First-principles data

Hg2InRbS4 (I222) by r2SCAN+rVV10 → electron band mass 0.31 m₀
Ca3WO6 (P21/c) by r2SCAN → average QTAIM atomic volume of Ca 11.6 Å3, average QTAIM atomic volume of W 8.5 Å3, average QTAIM atomic volume of O 14.2 Å3
PtRuTi2 (P4/mmm) by r2SCAN → ε_2^inter(0.5 eV) 54, ε_2^inter(0.75 eV) 34, ε_2^inter(1 eV) 27, ε_2^inter(1.25 eV) 21, ε_2^inter(1.5 eV) 20, ε_2^inter(2 eV) 21
CoGa2Ti2 (I4_1/amd) by r2SCAN → on-site magnetic moment m_Ti 0.23 μB
GeMn2Ni (F-43m) by r2SCAN → unscreened Drude plasma energy 3.56 eV, energy of the lowest plasmon mode 16.33 eV, solar absorptivity of the opaque material 50 %, visible light transmittance of a 10 nm film 28 %, interband ε_2 averaged over 800–2500 nm 25
calcium manganese diphosphate (CaMnP2O7) (P-1) by r2SCAN+U → bulk modulus K 70 GPa
Y4MgSe5 (I4/m) by r2SCAN → ρλ along the worst axis 27.4 ×10⁻¹⁶ Ω m²
C17H15N3OS (P-1) by r2SCAN+rVV10 → 2p orbital population per C atom (occupied states) 2.7, normalized first moment of the occupied C 2p projected density of states about the VBM -5.85 eV, 1s orbital population per H atom (occupied states) 0.7, normalized first moment of the occupied H 1s projected density of states about the VBM -6.33 eV, 2p orbital population per O atom (occupied states) 3.9, normalized first moment of the occupied O 2p projected density of states about the VBM -6.78 eV